Simulation summary

Calculations on t-phase HfO2 (P42/nmc) with 6.25% Ba (cation-site basis) and 3.12% compensating O vacancies (O-site basis) (+2% biaxial strain relative to the polar phase's (111) plane, lowest-energy orientation for this phase, one Hf30Ba2O62 SQS cell) with r²SCAN+rVV10 (remark: this method missed its lab check; the tetragonal cell is distorted, and is tetragonal only on average) yield an energy relative to the polar orthorhombic Pca2_1 film of 11.8 meV per formula unit.

Calculations on gallium-doped InSb (F-43m) with a dopant concentration of 4.5×10²⁰ atoms/cm³ (3.12% of the indium replaced) (ordered neutral dopants, r2SCAN+rVV10 lattice parameters of the pristine host, spin-orbit coupling neglected) with TASK on r²SCAN geometries (remark: not checked against measurements) yield a computed forbidden energy gap of the dopant-free host of 0.421 eV and a computed doped-supercell band gap (filled to empty bands, sampled k-points) of 0.379 eV.

With r2SCAN, we obtain for an In atom (neighbours O at 2.07, 2.10, 2.14, 2.25 and 2.31 Å; nearest metal Ga at 3.28 Å; 3.21 Å from the defect) at an O vacancy (charge +2; the missing O was bonded to 3 In; nearest metals In at 2.7 Å, In at 2.7 Å, Ga at 2.8 Å, In at 2.9 Å and In at 3.2 Å) in amorphous In-Ga oxide (In:Ga = 1:1) (remark: not checked against measurements; a learned potential made the glass; without the cell's charged background, about 0.2 eV higher per unit of positive charge; with the core hole its sign may differ) an In 1s binding energy shift without final-state effects, relative to the In average in the defect-free film of 0.67 eV and an initial-state In 1s core-level binding energy shift relative to the same atom in the defect-free structure of 0.38 eV.

With r²SCAN+rVV10, we obtain for a surface Al atom (bonded to 9 Al, and to C of the adsorbate; level with the adsorbate-free surface's top heavy atom) beside the adsorbed product of the step CCTBA → CO* + C11H10Co2O5* (CCTBA dissociates at its Co-C bond) on bare Al(111) (coverage 0.91 per nm²) (remark: the product may have lower forms) a d_min(Al–Al) of 2.81 Å, a longest Al–Al bond of 2.89 Å and an Al–C bond length to the adsorbate of 2.01 Å.

With ωB97M-V/C-PCM//B3LYP-D4, we obtain for Ti–O bond cleavage in Ti(OH)3-OTi(OH)3 (TiO2 cluster model) by two HF molecules in aqueous solution (3 more waters included explicitly, 1 mol dm⁻³ etchant with its components already associated, metal first takes up the new ligand) (remark: this method missed its lab check; includes the metal's uptake of water; the metal may hold too few waters; forms with a further bridge, which can be much lower, were left out) a free energy of the product complex with respect to the isolated reactants at 25 °C of -50.3 kJ mol⁻¹.

With r²SCAN+rVV10, we obtain for GaS multilayer (N = 4) with stacking sequence (AbbA)(BaaB)(AccA)(CaaC) (site order: bottom to top, uppercase = anion) (remark: not checked against measurements) an E_VBM − E_vac (top-side vacuum, k at 0.07 of Γ→K) of -5.979 eV, a fraction of the VBM state localized on layer 1 from the bottom of 13 %, a fraction of the VBM state localized on layer 2 from the bottom of 36 %, a fraction of the VBM state localized on layer 3 from the bottom of 38 %, a fraction of the VBM state localized on layer 4 from the bottom of 13 % and an E_CBM(M) − E_vac (top side) of -3.901 eV.

With RPBE ΔSCF on r²SCAN+rVV10 geometries, we obtain for a C atom (bonded to H and 2 C; one of 3 alike) of intact adsorbed NiCp2 on pristine CoSi2(111) terminated by a complete Si–Co–Si triple layer (0.91 nm⁻² coverage) (remark: its lab check passed, but had no case like this; partly dissociated, with a bond stretched by over 18%) a C 1s binding energy (referenced to the Fermi level, calibrated to one measured line) of 283.72 eV.

Calculations on the aqueous oxidation of the Si-Si bond of Si(OH)3-SiH2PH2 (a cluster model of phosphorus-doped silicon) by H2O2 (reactants plus 3 explicit H2O, etchant conc. 1 M, multistep oxidative route) with r²SCAN-D4/SMD//B3LYP-D4 (remark: this method missed its lab check; in ωB97M-V/SMD it lies below a neighboring minimum, so is no barrier from that side) yield a relative Gibbs energy of TS2 (hydrogen transfer, 25 °C, separated reactants as zero) of 48.6 kJ mol⁻¹.

With HSE06, we obtain for the complex formed by substitutional nitrogen on the oxygen site and substitutional nitrogen on the oxygen site (N_O–N_O) in hexagonal La2O3 (charge +2, spin 1, on the O site with 6 La at a mean 2.73 Å and the O site with 4 La at a mean 2.39 Å, about Cs symmetry, nucleus: N with 1 N at 1.26 Å and 6 La at 2.69 to 3.08 Å, part of the defect and with the most spin) a p-orbital spin population in the atom's PAW sphere of 0.504 electrons.

Calculations on the complex formed by substitutional aluminum on the gallium site and substitutional calcium on the gallium site (Al_Ga–Ca_Ga) in monoclinic Ga2O3 (charge +1, spin 1, on the Ga site with 6 O at a mean 2.00 Å and the Ga site with 6 O at a mean 2.00 Å, about C1 symmetry) with r²SCAN on HSE06 geometries yield a sum of Al atomic spin populations of -0.01 electrons, a sum of Ca atomic spin populations of -0.01 electrons, a sum of Ga atomic spin populations of -0.03 electrons and a sum of O atomic spin populations of 2.05 electrons.

With r²SCAN ΔSCF on r²SCAN+rVV10 geometries, we obtain for a C atom (in C2F2; bonded to C and F, and to Si of the surface) of reacted hexafluorobutadiene (split into C2F3 (on N and Si), C2F2 (on N and Si) and F (on Si)) on clean β-Si3N4(0001) surface (0.67 nm⁻² coverage) (remark: its lab check passed, but had no case like this; the surface is metastable, as it has a lower form; other products may be lower) a BE(C 1s) relative to E_vac of the surface prior to adsorption (single-line experimental calibration) of 291.33 eV.

With r²SCAN+rVV10, we obtain for one Ar atom in Sc2O3 (amorphous) (min.-energy site, 1 cell, d(center–nearest atom) = 2.34 Å in pristine glass, min. contact d(Ar···Sc) = 2.56 Å) (remark: not checked against measurements; a learned potential made the glass) an E(host + dissolved gas) − E(host) − E(free gas) of 1.51 eV and a zero-point energy (ZPE) contribution to the energy of solution of 0.04 eV.